- Mo(110) (clean surface), MoO2Cl2 adsorbed on a full inhibitor layer of diethyl sulfide (bound by Et2S → C2H5S* + C2H5*; 2.6 per nm²), 1.54 nm² surface unit cell: transition-state theory on r2SCAN+rVV10 (remark: not checked against measurements; the inhibitors move aside, over an unknown barrier; with estimated vibrations) activation energy of non-dissociative desorption at 400 °C (Arrhenius) 3.92 eV, log10 of the pre-exponential factor for molecular desorption in s⁻¹ at 400 °C 18.2, log10 k_des (k_des in s⁻¹) for desorption of the intact molecule at 250 °C -19.7, log10 k_des (k_des in s⁻¹) for desorption of the intact molecule at 400 °C -11.2, log10 k_des (k_des in s⁻¹) for desorption of the intact molecule at 550 °C -5.9
- methylated amorphous SiO2 with 2.8 Si-CH3/nm² and 1.4 OH/nm² (model of SiOCH), trihydrido(trimethylamine)aluminium adsorbed, 1.45 nm² surface unit cell: transition-state theory on optB88-vdW//r2SCAN+rVV10 (remark: not checked against measurements; one patch of a glass that a learned potential made; the slab may have a lower form) activation energy of non-dissociative desorption at 250 °C (Arrhenius) 0.83 eV, log10 k_des (k_des in s⁻¹) for desorption of the intact molecule at 150 °C 6.5, log10 k_des (k_des in s⁻¹) for desorption of the intact molecule at 250 °C 8.5, log10 k_des (k_des in s⁻¹) for desorption of the intact molecule at 350 °C 9.7, log10 k_des (k_des in s⁻¹) for desorption of the intact molecule at 450 °C 10.6
- Ru(0001) (clean surface), CF3COOH adsorbed, 1.01 nm² surface unit cell: transition-state theory on rev-vdW-DF2//r2SCAN+rVV10 (remark: this method missed its lab check on desorption) activation energy of non-dissociative desorption at 250 °C (Arrhenius) 1.03 eV, log10 k_des (k_des in s⁻¹) for desorption of the intact molecule at 150 °C 6.0, log10 k_des (k_des in s⁻¹) for desorption of the intact molecule at 250 °C 8.3, log10 k_des (k_des in s⁻¹) for desorption of the intact molecule at 350 °C 9.9, log10 k_des (k_des in s⁻¹) for desorption of the intact molecule at 450 °C 11.0
- amorphous Si3N4 with surface densities of 4.3 NH2 and 4.3 NH per nm², ZrCl4 adsorbed, 1.16 nm² surface unit cell: transition-state theory on HSE06-D3(BJ)//r2SCAN+rVV10 (remark: not checked against measurements; one patch of a glass that a learned potential made; the slab has a lower form) activation energy of non-dissociative desorption at 250 °C (Arrhenius) 2.24 eV, log10 k_des (k_des in s⁻¹) for desorption of the intact molecule at 150 °C -8.9, log10 k_des (k_des in s⁻¹) for desorption of the intact molecule at 250 °C -3.8, log10 k_des (k_des in s⁻¹) for desorption of the intact molecule at 350 °C -0.3, log10 k_des (k_des in s⁻¹) for desorption of the intact molecule at 450 °C 2.1